Computed values

- Cd2Sb2O7 (Fd-3m), (111) surface: DFT-r2SCAN (remark: may be polar) E_surf 1.60 J m-2
- Ba2 O7 V2 (C2/c, No. 15): DFT-r2SCAN energy gain upon hole self-trapping 0.66 eV, self-trapped hole (STH) level above Ev 1.56 eV, STH level depth on oxygen 1.56 eV
- CsNb3O6 (R-3), (0001) surface: DFT-r2SCAN ionization energy 2.02 eV
- Ca1 Rh3 Zn2 (21-32) surface (P6/mmm, No. 191): DFT-PBEsol E_surf 1.63 J m-2